First-principles data

We ran ωB97X-D3(BJ) on the product complex of the gas-phase protolysis Ir(hfac)(CO)2 + CH3OH → Ir(CH3O)(CO)2 + Hhfac (singlet; Hhfac: hexafluoroacetylacetone (enol), hfac: hexafluoroacetylacetonate) and found that its Ir-O distance (bond that the reaction breaks) is 2.93 Å, its Ir-O Mayer bond order (bond that the reaction breaks) is 0.09, its H-O distance (bond that the reaction breaks) is 2.60 Å, its H-O Mayer bond order (bond that the reaction breaks) is 0.00, its Ir-O distance (bond that the reaction forms) is 1.95 Å and its Ir-O Mayer bond order (bond that the reaction forms) is 0.69. We ran ωB97X-D3(BJ) on the transition state of the gas-phase ligand exchange Ir(acac)(cod) + TiCl4 → Ir(cod)Cl + Ti(acac)Cl3 (singlet path, step 1 of 2; acac: acetylacetonate, cod: 1,5-cyclooctadiene) and found that its Ir-O distance (bond that the reaction breaks) is 2.11 Å, its Ir-O Mayer bond order (bond that the reaction breaks) is 0.34, its Ti-Cl distance (bond that the reaction breaks) is 2.32 Å, its Ti-Cl Mayer bond order (bond that the reaction breaks) is 0.85, its Ir-Cl distance (bond that the reaction forms) is 2.51 Å and its Ir-Cl Mayer bond order (bond that the reaction forms) is 0.32. When the transition state of the gas-phase silylation Ir(acac)3 + SiH4 → Ir(SiH3)(acac)2 + Hacac (singlet path; Hacac: acetylacetone (enol), acac: acetylacetonate) is calculated with ωB97X-D3(BJ), the Ir-O distance (breaking bond) is 2.03 Å, the Ir-O Mayer bond order (breaking bond) is 0.61, the H-Si distance (breaking bond) is 1.90 Å, the H-Si Mayer bond order (breaking bond) is 0.24, the Ir-Si distance (forming bond) is 2.39 Å and the Ir-Si Mayer bond order (forming bond) is 0.87.